First-principles data

YAgSnS<sub>3</sub> (C2/m, No. 12) / r2SCAN / energy separation ΔE to the next valence band 0.39 eV
SrIr<sub>2</sub>GeSi (P4/nmm, No. 129) / r2SCAN / Si 3p orbital occupancy per atom 2.9 / centroid of the occupied Si 3p PDOS (E<sub>F</sub> = 0) -4.23 eV